DFT results

Compound, Symmetry, Method, Remark, Net moment [μB/atom]
BaCo3N2, P-3m1, DFT (PBEsol), the magnetic order is undecided, 0.00